First-principles data

[rev-vdW-DF2] Ru(0001) slab with adsorbed cyclo[C(C(CH₂)(CH₃))CH(O)CHC(CH₂)CHCH]: net atoms-in-molecules (AIM) charge of the adsorbate = -1.02 e, ΔΦ_ads at an area of 1.59 nm² per adsorbate = -0.84 eV, top harmonic vibrational frequency of the adsorbed species = 3108 cm^-1
[r2SCAN+rVV10] Ta(NMe2)5 adsorbed on bare α-quartz SiO2(0001), closed by siloxane bridges, adsorbed without dissociation, 0.70/nm²: net QTAIM charge of the adsorbate = 0.02 e, vacuum energy level shift on adsorption = -0.13 eV
[r2SCAN+rVV10] H* on clean Rh(111), adsorbate surface density 1.01 × 10¹⁸ m⁻²: net QTAIM charge of the adsorbate = -0.19 e, adsorption-induced work function change = 0.02 eV, modulus of the adsorbate's Hirshfeld-projected spin magnetic moment = 0.00 μB
[rev-vdW-DF2] BN(CH3)2 adsorbed on Mo(321): net atoms-in-molecules (AIM) charge of the adsorbate = -0.63 e, ΔΦ_ads at an area of 1.11 nm² per adsorbate = -0.53 eV, top harmonic vibrational frequency of the adsorbed species = 3016 cm^-1